Computed values

compound  space group  case  method  remark  phonon thermal conductivity at 300 K with defect-induced force-constant changes but no mass difference [W/(m K)]
alpha-Al2O3  R-3c  Ta on Al's site, charge +2, no free-carrier scattering, 1e20 defects/cm³, averaged over directions  HSE06 (partly with r2SCAN force constants) + T-matrix and Boltzmann transport  the same calculation in r2SCAN missed its lab check on dopants that give free carriers; the defect's scattering is probably a little low; may not be converged in the phonon mesh  31.5